Calculated properties

Task: estimate the DFT (r2SCAN) result for Ba5Sr3Ca2Zn2 [Imm2].
Answer: mean Sr–neighbor distance (5 nearest neighbors) 3.947 Å